Calculated properties

Q: What does r2SCAN+rVV10 give for GaMe3 adsorbed on fluorinated bixbyite Y2O3(111), with 3.1 bridging F per nm² (coverage 0.52 per nm², intact)?
A: The shortest adsorbate–surface C–Y distance is 2.74 Å, the shortest adsorbate–surface Ga–O distance is 1.97 Å, the largest change in d(Ga–C) from the free to the adsorbed molecule is 0.088 Å and the largest change in d(C–H) from the free to the adsorbed molecule is 0.012 Å.